DFT results

Crystal, Symmetry, System, Functional, Remark, Highest zone-center phonon frequency [cm-1]
rhombohedral Ge5SSe3Te, R3m, -0.5% biaxial strain in the (0001) plane, PET-OMAD-S (machine-learned potential), without LO-TO splitting, 246